Calculated properties

* orthorhombic HgBaOTe in Cmc2_1: vdW-DF-cx net moment 0.00 μB/atom
* olivine-type MgLiAsO4: HSE06 net moment 0.00 μB/atom
* monoclinic HfCdTl2Se4 in C2/c: r²SCAN+rVV10 net moment 0.00 μB/atom
* tetragonal PbMgBa in P4/nmm: r²SCAN net moment 0.00 μB/atom
* AuTl2As in Cmcm: r²SCAN net moment 0.00 μB/atom
* rhombohedral KAsF6 in R3m: r²SCAN+rVV10 net moment 0.00 μB/atom
* rhombohedral InCdCl3 in R3m: r²SCAN+rVV10 net moment 0.00 μB/atom
* rhombohedral HgHf3B4 in R-3m: r²SCAN net moment 0.00 μB/atom
* trigonal Li4H3F in P3m1: HSE06 net moment 0.00 μB/atom
* orthorhombic ZrBr2Cl2 in Cmmm: r²SCAN+rVV10 net moment 0.00 μB/atom
* monoclinic GeS2H2 in P2_1: r²SCAN net moment 0.00 μB/atom
* LiNbCl6 in R-3: r²SCAN+rVV10 net moment 0.00 μB/atom